C2MoY [P63/mmc], on the lattice of ScMoC2 / r²SCAN+SOC / density of states within about 0.2 eV of the Fermi level 0.400 states/eV per atom
Pt3Zn [I4/mmm] / WC / density of states within about 0.2 eV of the Fermi level 1.160 states/eV per atom / mean Fermi velocity 2.553 10⁵ m/s
C54 TiGe2 [Fddd], -0.5% uniaxial strain along [001] / r2SCAN / density of states within about 0.2 eV of the Fermi level 0.329 states/eV per atom / energy relative to the unstrained cell 0.303 meV/atom / uniaxial stress, positive in tension -1.489 GPa
IrS2Tl [R-3m] / PBEsol / density of states within about 0.2 eV of the Fermi level 0.230 states/eV per atom / mean Fermi velocity 3.027 10⁵ m/s
Sr2RuGa [R3m], +1.5% biaxial strain in the (0001) plane / M06-SX / density of states within about 0.2 eV of the Fermi level 0.694 states/eV per atom
Hf2TaIn [P4/mmm] / r2SCAN / density of states within about 0.2 eV of the Fermi level 0.817 states/eV per atom / mean Fermi velocity 3.975 10⁵ m/s / Drude plasma energy (mean over directions) 4.364 eV / Drude plasma energy (in the basal plane) 4.856 eV / Drude plasma energy (along c) 3.158 eV / resistivity times mean free path, ρλ (mean over directions) 12.18 10⁻¹⁶ Ω m²
RhAg2Ga [P4/mmm] / AM05 / density of states within about 0.2 eV of the Fermi level 0.236 states/eV per atom / mean Fermi velocity 6.473 10⁵ m/s
Co8Cr [I4/mmm] / optB88-vdW (remark: doubtful) / density of states within about 0.2 eV of the Fermi level 1.316 states/eV per atom / spin polarisation near the Fermi level -50.55 % / largest spin moment on one atom 1.684 μB
AlCu6Zr [P4/mmm], on the lattice of ZrNi6Al / rSCAN / density of states within about 0.2 eV of the Fermi level 0.487 states/eV per atom
Al4Cu [R-3m], on the lattice of AgAl4 / HSE06 / density of states within about 0.2 eV of the Fermi level 0.317 states/eV per atom
Ge2Sn [Imm2] / r2SCAN / density of states within about 0.2 eV of the Fermi level 0.017 states/eV per atom
NbP2Pd2 [P-3m1] / r²SCAN+rVV10 / density of states within about 0.2 eV of the Fermi level 0.524 states/eV per atom
Ag3Ca2Sc [P4/mmm] / r²SCAN+D3(BJ)+SOC / density of states within about 0.2 eV of the Fermi level 0.687 states/eV per atom
CdPd5 [P4/mmm] / MS2 / density of states within about 0.2 eV of the Fermi level 1.205 states/eV per atom
CrRh4 [I4/m] / WC / density of states within about 0.2 eV of the Fermi level 1.054 states/eV per atom / spin polarisation near the Fermi level 19.45 % / largest spin moment on one atom 1.967 μB
AuNiS2 [R-3m] / LDA+SOC / density of states within about 0.2 eV of the Fermi level 0.637 states/eV per atom